First-principles data

elementary step CH2C(O)O* + * → CHC(O)O* + H* on Ir(100) / optB88-vdW//rev-vdW-DF2 (remark: not checked against measurements) / reaction energy with each species adsorbed separately -0.17 eV
the reaction cyclo[C(CH3)N(CH3)SiN(CH3)]* → SiN(C(CH3)(NCH3))(CH3)* on Ni(111) / r2SCAN+rVV10//rev-vdW-DF2 (remark: not checked against measurements) / reaction energy with each species adsorbed separately -0.24 eV
vitreous InGaZnO4, reaction In-O + H2S → In-SH + H-O of one molecule with one In-O bond, at one 2.13 Å bond picked as typical, with the attacked In bonded to 6 O, and the leaving O to 1 Ga and 2 In at angles of 98° and 136° to the bond / PBE0-D3(BJ) on r2SCAN+rVV10 geometries (remark: the same calculation in r2SCAN+rVV10 missed its lab check on reaction energies; a learned potential made the glass; other bonds change too; the search is unsure in glasses with a metal; the molecule falls apart with no barrier) / reaction energy relative to the gas-phase molecule and the pristine glass (negative = exothermic) 1.41 eV
elementary step CH3N* + * → CH3* + N* on Pt(111) / rev-vdW-DF2 (remark: not checked against measurements) / reaction energy with each species adsorbed separately 0.42 eV
clean Si(001)-(2×1) surface, reaction H2O(g) → OH* + H* (dissociative adsorption) at facing atoms of two dimer rows (bare Si and bare Si), 2.36 nm² cell / rev-vdW-DF2//r2SCAN+rVV10 (remark: not checked against measurements; a state with two lone dangling bonds may have a lower, spin-polarized form) / reaction energy ΔE (separated reactants → product) -2.04 eV
formation of cyclo[CH(Si)CHCHCHCH]* and Cl* from cyclo[CH(SiCl)CHCHCHCH]* on the Sc/Si-terminated ScSi(010) slab (bulk axes c < a < b) / rev-vdW-DF2 (remark: not checked against measurements) / reaction energy with each species adsorbed separately -1.90 eV
the reaction Si2H6* → SiH3SiH2* + H* on Ru(10-15) precovered with 8.9 O per nm², 1.35 nm² cell / RPBE//rev-vdW-DF2 (remark: not checked against measurements; it may split as it lands; the layer rearranges into a higher form than its reference, and a lower one may exist; an adsorbate has partly split; an adsorbed state may be short-lived; the search may have missed a lower arrangement of the layer) / reaction energy with each species adsorbed separately -0.75 eV
isomerization of the cyclic adsorbate cyclo[C(C)CHCHCHCH]* to ring-opened CHCHCHCHCC* on Rh(100) / r2SCAN+rVV10//rev-vdW-DF2 (remark: not checked against measurements) / reaction energy with each species adsorbed separately 0.04 eV
the reaction CHCHCHCHCHCH* → CHCHCHCHCCH* + H* on W(110) / RPBE//rev-vdW-DF2 (remark: not checked against measurements) / reaction energy with each species adsorbed separately -0.98 eV
reaction Rh(CH2CHCH2)(CO)* → Rh(CO)* + CH2CHCH2* on Al/Rh-terminated RhAl(110) precovered with 4.9 AlCl per nm², 1.01 nm² cell / r2SCAN+rVV10//rev-vdW-DF2 (remark: this method puts whole depositions too far uphill; an adsorbed state may be short-lived) / reaction energy with each species adsorbed separately -0.56 eV
bare Ge(100), with buckled dimers (p(2×2)), etch step (*Ge)2(*GeI)GeI → the surface without it + GeI2(g) (GeI2 leaving, with its neighbour's I; once the site has reacted with 1 I2), 1.28 nm² cell / rev-vdW-DF2//r2SCAN+rVV10 (remark: r2SCAN+rVV10 missed its lab check on desorption; for the first to leave a perfect terrace; its electronic state is in doubt) / ΔE_r for forming the separated products 3.34 eV
β-Si3N4(0001) surface with 6.0 NH2/nm² and 6.0 NH/nm², reaction N-H* + N-Ti(NMe2)3* → (N)2Ti(NMe2)2* + HNMe2 (later ligand exchange; following N-H* + Ti(NMe2)4 → N-Ti(NMe2)3* + HNMe2; the grafted Ti is bonded to one NH of the surface), 1.50 nm² cell / RPBE//r2SCAN+rVV10 (remark: not checked against measurements; may be largely strain) / E(separated products) − E(initial state) -0.06 eV / reaction energy excluding product desorption 0.06 eV / desorption energy of the gas-phase product -0.12 eV
reaction Cu(iPr-amd)* + H* → Cu* + HiPr-amd* on Al/Cu-terminated η2-CuAl(001) (axes b < c < a), HiPr-amd: N,N'-diisopropylacetamidine, iPr-amd: N,N'-diisopropylacetamidinate / r2SCAN+rVV10//rev-vdW-DF2 (remark: this method puts whole depositions too far uphill) / reaction energy with each species adsorbed separately 0.45 eV
Si3H8* dissociation to SiH3SiH2SiH2* + H* on the Ti5Si3(0001) surface exposing both Si and Ti / optB88-vdW//rev-vdW-DF2 (remark: not checked against measurements; the program warned about an electronic state; an adsorbate has partly split) / reaction energy with each species adsorbed separately -1.71 eV
reaction CH* → C* + H* on Ni-terminated δ-Ni2Si(100) (axes b < a < c) precovered with 13.4 Si per nm², 1.05 nm² cell / optB88-vdW//rev-vdW-DF2 (remark: not checked against measurements; the surface itself rearranges) / reaction energy with each species adsorbed separately 0.55 eV
reaction Ru(C6H6)(chd)* → Ru(chd)* + C6H6* on Al/Ru-terminated RuAl(110), chd: 1,3-cyclohexadiene / RPBE//rev-vdW-DF2 (remark: this method puts whole depositions too far uphill) / reaction energy with each species adsorbed separately -1.51 eV